- MgCo6GaC2 in Fm-3m: r2SCAN+rVV10 density of states within about 0.4 eV of the Fermi level 0.617 states/eV per atom, spin polarisation near the Fermi level -14.69 %, largest spin moment on one atom 1.022 μB
- MgB (11-20) surface in R-3m, 7.8 Å slab: vdW-DF3-opt1 density of states within about 0.2 eV of the Fermi level 0.290 states/eV per atom
- HfTa2WC4 in P2/m: HISS+SOC density of states within about 0.4 eV of the Fermi level 0.247 states/eV per atom
- Li3RuO4 in P2/c, neutral vacant lithium site (site 2 of 3), 32-atom supercell: HSE06 calculated widest gap near the Fermi level 1.358 eV, calculated gap between filled and empty levels 1.358 eV, net spin moment of the cell 1 μB, largest spin moment on one atom 1.720 μB
- Mo3Ru5 (11-20) surface in P-6m2, 5.5 Å slab: r2SCAN density of states within about 0.2 eV of the Fermi level 1.081 states/eV per atom
- TiMoAlN in P-3m1, neutral Mo vacancy, 32-atom cell, from the pure elements: r2SCAN+SOC formation energy 0.5 eV
- Sr2IrGa2 in C2/m: HISS calculated band gap 0.0 eV
- TaP in I4_1md, substitutional zirconium on the tantalum site, substituted fraction x = 1/18: BLYP (remark: doubtful: it includes the strain energy of another functional's geometry) substitution energy -0.6 eV
- MgTa3Fe8 in P3m1, neutral vacant tantalum site (next to 12 Fe, 3 Mg and 1 Ta), supercell size: 36 atoms, reference: pure elements: PBEsol (remark: doubtful: the cells may be in different spin or electronic states, so their differences needn't come from the stated change) formation energy 3.6 eV
- YF3 (0001) surface in P-3c1, 6.9 Å slab: PBEsol calculated band gap 7.2 eV
- Mn3Ge2 in R-3m: PET-OMat-S (machine-learned potential) bulk modulus 102 GPa
- In3Ga3P2As4 in P3m1, neutral In vacancy (next to 1 As and 3 P), 48-atom cell: LDA calculated gap between filled and empty levels 0.000 eV
- SrCa5SSe3Te2 in Cm: r2SCAN calculated band gap 2.1 eV
- Sr2Ga3 in Fdd2: HSE06 (remark: doubtful: it includes the strain energy of another functional's geometry) formation energy -0.4 eV/atom
- BaZnSi in P63/mmc: r2SCAN density of states within about 0.2 eV of the Fermi level 0.235 states/eV per atom
- PdSe in P4_2/mmc: LDA (remark: doubtful: it includes the strain energy of another functional's geometry) formation energy -0.2 eV/atom
- ordered Ta0.5Nb0.5C (100) surface in P4/nmm, 4.7 Å slab: r2SCAN mean distance to the nearest neighbour 2.167 Å, distance between the film's outermost nuclei 3.191 Å, shortest distance between two atoms 2.114 Å
- Mn3Cr2Fe3Co3Si5 in R3m: LDA (remark: doubtful) net magnetic moment 0.5 μB/atom
- Co5Al6 in C2/m, substitutional platinum on the cobalt site (14-fold site), substituted fraction x = 1/15: SOGGA density of states within about 0.4 eV of the Fermi level 0.453 states/eV per atom
- CsNiBr3 in P6_3/mmc: PBEsol largest spin moment on one atom 1.370 μB
- Mg2Rh2Si (100) surface in P4/mbm, 6.1 Å slab: r2SCAN+SOC work function 3.7 eV
- Mg2Sc3Ag in P4/mmm: MACE-MPA-0 (machine-learned potential) shear modulus (Hill average) 29.53 GPa, Young's modulus (Hill average) 75.20 GPa, elastic constant C11 83.88 GPa, elastic constant C12 49.75 GPa, elastic constant C13 44.77 GPa, elastic constant C33 61.29 GPa
- Ni3InN in Pm-3m: HSE06 density of states within about 0.4 eV of the Fermi level 0.196 states/eV per atom
- InGa2As2Sb in Imm2: MACE-MPA-0 (machine-learned potential) volume 28 Å³/atom